Formula & Space group & System & Method & Remark & Result \\
\hline
orthorhombic Bi$_{3}$Sb$_{5}$O$_{4}$S$_{8}$ & Imm2, no. 44 & - & r2SCAN+D3(BJ) & doubtful: the gap is so narrow that the bands may be inverted & electron effective mass m* 0.26 m0 \\
MgLa2YO & P4/mmm & neutral La-on-Mg antisite, 40-atom cell & TM & - & electronic density of states near the Fermi level (within about 0.4 eV) 0.876 states/eV per atom \\
cubic PtAu$_{7}$ & Fm$\bar{3}$m, no. 225 & neutral Au$_{i}$, supercell size: 32 atoms & r2SCAN+SOC & - & electronic density of states near the Fermi level (within about 0.4 eV) 0.284 states/eV per atom \\
tetragonal Cu$_{4}$MnSe$_{4}$(001) surface & I$\bar{4}$2m, no. 121 & 5.6-Å-thick slab & GGA-PBEsol & - & net magnetic moment μ 0.33 μ_B/atom \\
trigonal CaSnTeO$_{6}$ & P312, no. 149 & - & evGW0@r2SCAN & - & calculated band gap 5.49 eV \\
tetragonal Co$_{2}$ZnAl$_{3}$ & P4/mmm, no. 123 & - & GGA-PBEsol & - & B$_{0}$ 134 GPa \\
2H-TaS$_{2}$ & - & Sn$_{S}$, substituted fraction x = 1/16 & optB86b-vdW & doubtful: the average over energy may be far from the value at the Fermi level itself, and can even change the other way & electronic density of states near the Fermi level (within about 0.4 eV) 0.501 states/eV per atom \\
orthorhombic MnFeGe & Pnma, no. 62 & - & MACE-MPA-0 (machine-learned potential) & - & B$_{0}$ 134 GPa \\
Ni3Cu2Al3 & P-1 & - & EAM (force field) & - & mean atomic volume 13.4 A^3/atom \\
monoclinic CaIrB(100) surface & C2/m, no. 12 & 10.4-Å-thick slab & TASK & - & WF 3.64 eV \\
monoclinic PdAu$_{2}$Cu$_{2}$Zn$_{2}$(001) surface & C2/m, no. 12 & 6.3-Å-thick slab & PET-OMAD-S (machine-learned potential) & - & E$_{surf}$ 1.54 J/m2 \\
tetragonal ScNbGe & I4/mmm, no. 139 & - & r²SCAN & - & enthalpy of formation -0.71 eV/atom \\
tetragonal RhNi$_{4}$(100) surface & I4/m, no. 87 & 8.4-Å-thick slab & GGA-PBEsol & - & net magnetic moment μ 0.75 μ_B/atom \\
orthorhombic AlSiP$_{3}$(001) surface & Pnma, no. 62 & 12.1-Å-thick slab & SOGGA & - & E$_{vac}$ − E$_{VBM}$ 5.02 eV \\
AgCuNiSn & Ama2 & (010) surface, 8.9 Å film & HSE & doubtful & electronic density of states near the Fermi level (within about 0.2 eV) 0.340 states/eV per atom \\
monoclinic Pt$_{8}$Ag$_{3}$PdGe$_{4}$ & Cm, no. 8 & - & HISS+SOC & - & electronic density of states near the Fermi level (within about 0.4 eV) 0.265 states/eV per atom \\
rhombohedral Cd$_{2}$Hg$_{2}$SSe$_{3}$ & R3m, no. 160 & P$_{Se}$ (next to 3 Cd and 1 Hg), substituted fraction x = 1/12 & GGA-PBEsol & - & ΔE$_{sub}$ 1.65 eV \\
MgSc3Zn & Cmcm & - & r²SCAN & - & length of lattice vector a 4.739 Å; b-axis lattice constant 19.20 Å; cell length c 4.732 Å; mass per unit volume 3.465 g/cc; average distance from each atom to its closest neighbor 2.963 Å; smallest interatomic separation 2.931 Å \\
MoPd6Al & P4/mmm & Pb substituting for Al, 1 in 4 & HSE12s & - & electronic density of states near the Fermi level (within about 0.4 eV) 0.305 states/eV per atom; spin polarization around the Fermi energy 43.07 %; net spin magnetisation per cell 7.411 Bohr magnetons; largest atomic spin magnetic moment 1.758 Bohr magnetons \\
orthorhombic ZrNb$_{2}$P & Cmcm, no. 63 & - & r2SCAN+SOC & - & electronic density of states near the Fermi level (within about 0.4 eV) 0.475 states/eV per atom \\
Ti$_{2}$NbSb & - & (110)-oriented slab, slab thickness of about 10 Å, surface indexed in the ordered cell & HSEsol & - & electronic density of states near the Fermi level (within about 0.2 eV) 0.584 states/eV per atom \\
rhombohedral LaYAsSb & R3m, no. 160 & neutral Sb$_{As}$, supercell size: 28 atoms & GGA-PBEsol & - & electronic density of states near the Fermi level (within about 0.4 eV) 0.195 states/eV per atom \\
ScFe4Ga & F-43m & neutral Sc vacancy, 24-atom cell, from the pure elements & MACE-MPA-0 (machine-learned potential) & - & E$_{f}$ 3.70 eV \\
trigonal Ti$_{2}$AgAl$_{3}$ & P3m1, no. 156 & Mn$_{Ti}$ (site 2 of 2), substituted fraction x = 1/8 & r²SCAN & - & electronic density of states near the Fermi level (within about 0.4 eV) 0.612 states/eV per atom; spin polarization around the Fermi energy 4.29 %; net spin magnetisation per cell 3.563 Bohr magnetons; largest atomic spin magnetic moment 3.760 Bohr magnetons \\
AgCu4Al2 & I4/mmm & (100) surface, 4.5 Å film & r2SCAN+D3(BJ)-ATM & doubtful: it includes the strain energy of another functional's geometry & E$_{surf}$ 1.86 J/m2 \\
monoclinic Cd$_{2}$AlGaAs$_{2}$S$_{2}$ & Pm, no. 6 & - & r²SCAN & - & energy relative to the composition-weighted average of CdGaAsS and CdAlAsS in their R3m forms 0.867 meV atom⁻¹ \\
orthorhombic CoCuInBi & Pmc2$_{1}$, no. 26 & - & r²SCAN & - & electronic density of states near the Fermi level (within about 0.2 eV) 0.679 states/eV per atom \\
Hf4Zr2C3N3 & Pmm2 & neutral Hf vacancy (site 1 of 4), 24-atom cell, from the pure elements & r2SCAN+SOC & doubtful: it includes the strain energy of another functional's geometry & E$_{f}$ 6.19 eV \\
orthorhombic Mo$_{2}$Co$_{5}$Rh & Amm2, no. 38 & - & HSE & - & electronic density of states near the Fermi level (within about 0.4 eV) 0.523 states/eV per atom; spin polarization around the Fermi energy 7.91 %; largest atomic spin magnetic moment 1.708 Bohr magnetons \\
YTlSeTe & P-6m2 & (11-20) surface, 8.4 Å film & HSE & - & E$_{surf}$ 0.44 J/m2 \\
monoclinic RbAgHgSe$_{2}$ & C2/m, no. 12 & - & HSE & - & calculated widest gap in the density of states around E$_{F}$ 0.828 eV; calculated occupied-unoccupied gap 0.828 eV \\
CaAu3Al7 & R-3c & neutral Ca vacancy, 44-atom cell & HSE & - & electronic density of states near the Fermi level (within about 0.4 eV) 0.305 states/eV per atom \\